First-principles data

[RPBE//rev-vdW-DF2] adsorbed MoO2Br2 on the silicon-terminated (110) surface of Mo3Si already bearing 3.7 N(CH3)2 per square nanometer, 1.35 nm² of surface per periodic cell (remark: the same calculation in rev-vdW-DF2 missed its lab check on clean surfaces; the layer rearranges into a higher form than its reference, and a lower one may exist; it may split as it lands; the search may have missed a lower arrangement of the layer): change in adsorption energy relative to the clean surface (positive = weaker binding) = 1.92 eV
[HSE06] wurtzite ZnS doped with 50% Mg on the cation sites, zero stress, one Zn24Mg24S48 special quasirandom structure (SQS) (remark: this method missed its lab check): theoretical electronic band gap (counting any defect levels) = 3.9 eV
[r²SCAN] •N≡Ga3 center near the SiO2 interface with polar GaN surfaces, 0.8 Å into the GaN from interface 2, the N face, (000-1), of GaN against SiO2, total charge 0, reaction: N-H + H′2 → N-H′ + HH′ (remark: one path at one site in one model; only H's modes are counted; not checked against measurements): ΔZPE of the forward barrier for H = -0.028 eV, zero-point correction to the forward migration or reaction barrier for ²H = -0.020 eV, zero-point correction to the reverse barrier with hydrogen = -0.032 eV, zero-point energy correction to the reverse barrier for deuterium = -0.023 eV, change in reaction energy due to zero-point energy, for hydrogen = 0.004 eV, reaction ZPE change, products minus reactants, with D = 0.003 eV
[r²SCAN] hexagonal vanadium nitride VN (space group P-6m2), vacancy-assisted iron migration, replacing nitrogen, with a nitrogen-site vacancy as its partner (remark: not checked against measurements): impurity–vacancy binding energy (positive if attractive) = 1.65 eV
[harmonic transition-state theory on RPBE//rev-vdW-DF2] elementary step Hf(NH2)F3* → Hf(NH2)F2* + F* at the Hf/N-terminated (100) surface of HfN: 200 °C forward rate constant, log10(k/s⁻¹) = 2.4, 300 °C forward rate constant, log10(k/s⁻¹) = 4.3, 400 °C forward rate constant, log10(k/s⁻¹) = 5.7, lg(k_rev/s⁻¹) at 300 °C, site-normalised, unit coverages = 4.6
[r²SCAN] amorphous Ga-Zn oxide (Ga:Zn = 5:1), Ga atom (bonded to 5 O at 1.90 to 1.96 Å), defect-free, quenched sample 8 (remark: such values missed their lab check; a learned potential made the glass): nuclear quadrupole coupling constant C_Q of ⁷¹Ga = 20.5 MHz, quadrupolar asymmetry parameter η_Q = 0.43
[r2SCAN on HSE06 geometries] hexagonal GaN, complex of cadmium replacing gallium and manganese replacing gallium (Cd_Ga–Mn_Ga), charge 0, spin 3/2, about Cs symmetry, nucleus: Mn with 4 N at 1.79 to 1.94 Å, part of the defect and with the most spin (remark: not checked against measurements; the sign means little, as η is near 1): ⁵⁵Mn quadrupole coupling constant C_Q = 63.8 MHz
[optB86b-vdW] a bilayer of GaSe-type GaInTe2 (Te-Ga-In-Te from the bottom) on GaSe-type GaInTe2 (Te-In-Ga-Te from the bottom) in AbbA BccB stacking, sites lettered from the bottom, anions in capitals (remark: not checked against measurements): potential step (top vacuum minus bottom vacuum) = -57.9 mV, rigid-layer shear mode frequency = 13.0 cm-1, layer-breathing mode (LBM) frequency for rigid layers = 20.7 cm-1, average electrostatic potential at the top-layer atoms relative to the bottom-layer atoms = -59.3 mV